Calculated properties

When a sheet of zirconium triselenide (ZrSe₃) (+4.8% biaxial strain in its plane) is calculated with SCAN, the computed lowest direct bandgap is 1.297 eV.